Calculated properties

r2SCAN meta-GGA gives La2Pd5Pt7Sb2 (Fmm2) a mean distance from Pt to its 12 nearest neighbours of 2.920 Å.